crystal; case; functional; remark; result
otherwise H-terminated Si(110); reaction SiH3CH3(g) → SiH2CH3* + H* (dissociative adsorption) at two bonded surface atoms (bare Si and bare Si), 1.25 nm² supercell; RPBE//r²SCAN+rVV10; r2SCAN+rVV10 missed its lab check on barriers; "activation barrier (from the adsorbed state) 0.37 eV; transition-state energy (relative to the separated reactants) 0.47 eV; reverse barrier 2.10 eV; overall barrier (largest rise from any state to a later one) 0.47 eV"
Si0.5Ge0.5(100) surface with OH on the Si atom and H on the Ge atom of every dimer, on alternating sides of the dimer row; etch step (*Ge)(*GeH)(*Si)Si(OH) + HF(g) + H2O(g) → (*GeH)(*Si)SiF(OH) + *GeH + H2O(g) (HF breaking the Si-Ge back bond, with H2O as the proton's relay), scission of the 2.39 Å bond at the Si center initially coordinated by one O (1.66 Å), one Si (2.36 Å) and two Ge (2.39, 2.47 Å), 1.22 nm² cell; r²SCAN+rVV10; "this method missed its lab check on barriers; one random arrangement of the alloy"; "activation barrier (from the adsorbed state) 1.86 eV; transition-state energy (relative to the separated reactants) 0.59 eV; reverse barrier (from the adsorbed products) 1.84 eV"
hydroxylated α-cristobalite SiO2(101) with 4.9 single silanols per nm²; "reaction O-Mg(C5H5)* + NH3 → O-Mg(NH2)* + CpH (co-reactant's ligand exchange; following O-H* + MgCp2 → O-Mg(C5H5)* + CpH; the grafted Mg is bonded to one O and one OH of the surface), 1.63 nm² supercell"; ωB97M-V//r²SCAN+rVV10; r2SCAN+rVV10 missed its lab check on barriers; "activation barrier (from the adsorbed state) 1.66 eV; transition-state energy (relative to the separated reactants) 0.57 eV"
a-Si3N4 surface bearing 4.3 NH2 groups and 4.3 NH groups per nm²; reaction N-H* + HfCp(OMe)3 → N-Hf(C5H5)(OMe)2* + MeOH (HfCp(OMe)3 = (cyclopentadienyl)trimethoxohafnium), surface cell area 1.16 nm²; rev-vdW-DF2//r²SCAN+rVV10; "r2SCAN+rVV10 missed its lab check on barriers; its edge-sharing tetrahedra may be unusually reactive; one patch of a glass that a learned potential made; the slab has a lower form"; "activation barrier (from the adsorbed state) 0.65 eV; transition-state energy (relative to the separated reactants) -0.38 eV"
mono-Cl-terminated Ge(100)-(2×1) (one Cl bonded to each dimer atom); "etch step (*Ge)GeCl3 + H(g) → *Ge• + GeHCl3(g) (H• breaking the last Ge-Ge back bond; once the site has reacted with 2 Cl2), 1.28 nm² supercell"; rev-vdW-DF2//r²SCAN+rVV10; "r2SCAN+rVV10 missed its lab check on barriers; includes the strain of a crowded layer; semilocal DFT tends to lower or remove radicals' barriers"; "activation barrier (from the adsorbed state) 0.16 eV; transition-state energy (relative to the separated reactants) 0.10 eV; reverse barrier (from the adsorbed products) 3.27 eV; overall barrier (largest rise from any state to a later one, desorption included) 0.31 eV"
amorphous Al2O3 with 7.2×10¹⁴ OH/cm²; "reaction C6H6N* + H* → aniline at a full inhibitor layer of aniline (bound by aniline + OH* → C6H6N* + H2O; 4.5 per nm²), surface cell area 1.11 nm²"; HSE06-D3(BJ)//r²SCAN+rVV10; "r2SCAN+rVV10 missed its lab check on layers' densities and losses; one patch of a glass that a learned potential made; the slab has a lower form"; "activation barrier 0.21 eV; reaction energy (to the adsorbed products) -0.57 eV; reaction energy (to the separated products) 1.11 eV; desorption energy of the gaseous product 1.68 eV"
Ru(0001), with a quarter layer of O in hcp hollows (2×2); "etch step *Ru + *OH + HBr(g) → *Ru-Br + H2O(g) (HBr turning OH into H2O; once the site has reacted with 1 HBr), 1.01 nm² supercell"; r²SCAN+rVV10; "not checked against measurements; a barrierless path may exist; a higher saddle may lie on the way; a lower path may exist; the reference surface relaxed to a lower form; the saddle covers only a later part of the step; the saddle may be that of another motion"; "activation barrier (from the start of the path) 0.01 eV; transition-state energy (relative to the separated reactants) -1.51 eV"
Si0.75Ge0.25(001)-(2×1) at the Si in-plane lattice parameter (ε = −1.0%), otherwise clean; reaction H* + H* → H2(g) (recombinative desorption) at the two atoms of one dimer (Si-H and Si-H), 2.36 nm² supercell; rev-vdW-DF2//r²SCAN+rVV10; "r2SCAN+rVV10 missed its lab check on barriers; one random arrangement of the alloy"; "activation barrier 2.29 eV; reverse barrier (from the adsorbed products) 0.62 eV"
amorphous HfO2 with 6.7 F per nm²; etch step HCl(g) → Cl (on 1 Hf) + H (on 1 O) (HCl splitting its H-Cl bond, starting over Hf and O), 1.19 nm² cell; r²SCAN+rVV10; "not checked against measurements; no saddle was found; one patch of a glass that a learned potential made; the barrier from the intact adsorbed state is unknown; the surface is metastable, as it has a lower form"; activation barrier (from the start of the path) 0.00 eV